Relaxed structures from a DFT study of the recoil ejection of HfF from the surface of a rearranged form of bare monoclinic HfO2(001), then modified (O replaced by 2 F: 5.7 per nm²)

They can include metastable forms, forms that only their symmetry keeps from distorting, and reference structures, such as a clean host or a free molecule. Many lattices were held, and may come from another functional. Learned potentials proposed many of the starting structures, and made any amorphous part.

A slab (12 F, 32 Hf and 58 O atoms), relaxed in PBEsol with the first 24 atoms held:
102
Lattice="10.179 0 0 0 10.3684 0 0 0 25" pbc="T T F"
O 4.043 3.686 2
O 9.132 3.686 2
O 4.043 8.87 2
O 9.132 8.87 2
O 1.29 1.035 2.263
O 6.38 1.035 2.263
O 1.29 6.219 2.263
O 6.38 6.219 2.263
Hf 2.806 4.949 2.895
Hf 7.896 4.949 2.895
Hf 2.806 10.133 2.895
Hf 7.896 10.133 2.895
Hf 0.106 2.399 3.099
Hf 5.196 2.399 3.099
Hf 0.106 7.583 3.099
Hf 5.196 7.583 3.099
O 1.55 3.67 3.667
O 6.64 3.67 3.667
O 1.55 8.854 3.667
O 6.64 8.854 3.667
O 3.633 1.3 3.998
O 8.723 1.3 3.998
O 3.633 6.484 3.998
O 8.723 6.484 3.998
O 3.936 3.979 4.536
O 9.013 3.983 4.549
O 3.935 9.17 4.544
O 9.015 9.166 4.553
O 0.851 1.629 5.001
O 5.941 1.634 5.007
O 0.852 6.817 4.999
O 5.945 6.82 4.999
Hf 2.49 2.811 5.418
Hf 7.571 2.824 5.442
Hf 2.489 8 5.422
Hf 7.568 8.014 5.446
Hf 4.747 0.23 5.811
Hf 9.824 0.234 5.805
Hf 4.757 5.407 5.795
Hf 9.816 5.426 5.797
O 1.245 4.209 6.2
O 6.357 4.21 6.24
O 1.253 9.398 6.211
O 6.358 9.413 6.239
O 3.172 1.298 6.726
O 3.176 6.472 6.707
O 8.243 6.482 6.738
O 8.248 1.301 6.755
O 3.599 3.821 7.059
O 8.7 3.821 7.095
O 3.596 9.005 7.073
O 8.696 9.007 7.102
O 0.392 0.932 7.669
O 5.505 0.954 7.69
O 0.389 6.121 7.663
O 5.517 6.13 7.65
Hf 2.044 4.94 7.968
Hf 7.2 4.98 8.04
Hf 2.037 10.107 8.008
Hf 7.192 10.149 8.046
Hf 4.284 2.373 8.423
Hf 4.314 7.545 8.406
Hf 9.365 2.365 8.466
Hf 9.376 7.558 8.489
O 0.847 3.507 8.812
O 5.897 3.595 8.84
O 0.858 8.697 8.826
O 5.928 8.737 8.792
O 2.717 6.458 9.305
O 2.708 1.273 9.351
O 7.788 1.337 9.432
O 7.83 6.477 9.404
O 3.148 3.936 9.577
O 8.271 3.947 9.645
O 3.201 9.087 9.611
O 8.255 9.165 9.661
O 0.026 1.579 10.319
O 5.012 1.718 10.338
O 0.009 6.782 10.33
O 5.059 6.832 10.291
Hf 1.669 2.766 10.583
Hf 6.705 2.848 10.585
Hf 1.686 7.914 10.686
Hf 6.646 8.127 10.659
Hf 3.871 0.11 10.932
Hf 3.726 5.449 10.906
Hf 8.915 0.255 11.201
Hf 8.887 5.467 11.158
F 0.274 4.091 11.299
F 0.272 9.261 11.347
F 5.354 4.249 11.43
O 5.417 9.455 11.404
F 2.596 1.436 11.906
F 7.286 1.352 11.882
F 7.254 6.546 11.855
O 2.564 6.622 11.862
F 2.705 3.926 11.984
F 7.742 3.894 12.043
F 2.638 9.27 12.045
F 7.886 9.044 12.1
F 9.594 0.783 12.888
F 9.52 5.911 12.883

A slab (12 F, 32 Hf and 58 O atoms), relaxed in RPBE with the first 24 atoms held:
102
Lattice="10.179 0 0 0 10.3684 0 0 0 25" pbc="T T F"
O 4.043 3.686 2
O 9.132 3.686 2
O 4.043 8.87 2
O 9.132 8.87 2
O 1.29 1.035 2.263
O 6.38 1.035 2.263
O 1.29 6.219 2.263
O 6.38 6.219 2.263
Hf 2.806 4.949 2.895
Hf 7.896 4.949 2.895
Hf 2.806 10.133 2.895
Hf 7.896 10.133 2.895
Hf 0.106 2.399 3.099
Hf 5.196 2.399 3.099
Hf 0.106 7.583 3.099
Hf 5.196 7.583 3.099
O 1.55 3.67 3.667
O 6.64 3.67 3.667
O 1.55 8.854 3.667
O 6.64 8.854 3.667
O 3.633 1.3 3.998
O 8.723 1.3 3.998
O 3.633 6.484 3.998
O 8.723 6.484 3.998
O 3.932 3.975 4.622
O 9.007 3.979 4.636
O 3.93 9.166 4.632
O 9.008 9.163 4.641
O 0.863 1.595 5.048
O 0.863 6.785 5.047
O 5.955 6.783 5.041
O 5.952 1.597 5.051
Hf 2.481 2.795 5.501
Hf 7.555 2.807 5.525
Hf 2.479 7.985 5.507
Hf 7.554 7.995 5.528
Hf 4.759 0.215 5.912
Hf 9.834 0.223 5.903
Hf 4.767 5.394 5.895
Hf 9.827 5.415 5.893
O 1.231 4.163 6.347
O 6.335 4.158 6.385
O 1.236 9.351 6.357
O 6.339 9.359 6.387
O 3.171 1.284 6.815
O 8.246 1.285 6.836
O 3.171 6.458 6.802
O 8.239 6.46 6.814
O 3.603 3.812 7.23
O 3.599 8.997 7.246
O 8.7 3.813 7.269
O 8.699 8.995 7.283
O 0.41 0.961 7.802
O 5.527 0.984 7.814
O 0.408 6.15 7.797
O 5.544 6.167 7.772
Hf 2.047 4.936 8.142
Hf 7.211 4.993 8.217
Hf 2.043 10.11 8.181
Hf 7.202 10.157 8.226
Hf 4.309 2.38 8.607
Hf 9.38 2.377 8.646
Hf 4.339 7.552 8.591
Hf 9.408 7.574 8.68
O 5.921 8.79 9.04
O 0.837 3.544 9.063
O 5.887 3.651 9.088
O 0.864 8.738 9.079
O 2.721 1.275 9.536
O 2.743 6.451 9.497
O 7.775 1.383 9.585
O 7.847 6.508 9.576
O 3.163 3.929 9.811
O 8.291 3.98 9.889
O 3.23 9.086 9.86
O 8.274 9.206 9.921
O 5.101 6.806 10.499
O 0.04 1.545 10.557
O 5.046 1.694 10.556
O 0.043 6.758 10.567
Hf 1.688 2.751 10.832
Hf 6.738 2.854 10.822
Hf 6.673 8.131 10.909
Hf 1.725 7.899 10.95
Hf 3.921 0.087 11.205
Hf 3.774 5.423 11.157
Hf 8.979 0.247 11.544
Hf 8.937 5.469 11.468
F 0.296 4.054 11.648
F 0.322 9.233 11.71
O 5.452 9.426 11.744
F 5.387 4.227 11.778
F 7.287 1.311 12.14
F 7.241 6.503 12.118
O 2.595 6.588 12.128
F 2.591 1.393 12.181
F 7.819 3.843 12.347
F 2.752 3.886 12.274
F 7.955 8.996 12.422
F 2.714 9.224 12.366
F 9.657 0.86 13.229
F 9.576 5.992 13.196
